| Crystal | System | Functional | Remark | C_Q (e²qQ/h) of ¹⁷O [MHz] |
|---|---|---|---|---|
| InGaZnO4 in the amorphous phase | O atom (bonded to 2 Ga and 1 Zn; 3.66 Å from the defect) at an O vacancy holding one H (charge -1; as H on metal; the missing O was bonded to 1 In and 2 Zn; nearest metals Zn at 1.9 Å, In at 2.2 Å, Zn at 2.4 Å, Ga at 3.0 Å and Zn at 3.5 Å) | LAK on r2SCAN geometries | such values missed their lab check; a learned potential made the glass; metals trap two of the electrons, and in HSE06 such forms are almost never as stable as charge +1 | 5.71 |